DFT results

Formula, Symmetry, experiment, Theory, Incompressibility [GPa]
LN-type ZnSnO₃, -, -, r2SCAN, 195
CsCd₄As₃, P4/mmm, -, r²SCAN+rVV10, 33
Pa, I4/mmm, "bulk modulus = 118 GPa (Pa-I, body-centered tetragonal, 298 K, isothermal, Birch-Murnaghan fit, high-pressure X-ray diffraction)", r2SCAN, 100
CaMg₂Pt, Cmcm, -, r2SCAN, 53
CsNaZrO₃, Cmcm, -, r²SCAN+rVV10, 61
LiAg2InF6, Fm-3m, -, r2SCAN, 67
Li4PtZnGe2, R3m, -, r2SCAN, 72
ScFe₂Si₂, Pbcm, -, r2SCAN, 147